Calculated properties

When the (10-11) trigonal Cr2 Mo1 O9 Sr3 surface (space group P-3m1) (terminated by half a plane of SrO over CrO2, SrO and MoO2, from the bulk band edges) is calculated with r2SCAN+U, the electron affinity is 3.2 eV.